Formula; Space group; Method; Remark; Energy relative to the composition-weighted average of FeSn2 and CoSn2 in their I4/mcm forms [meV atom⁻¹]
CoFeSn4; I422, #97; BLYP; doubtful: it includes the strain energy of another functional's geometry; 9.454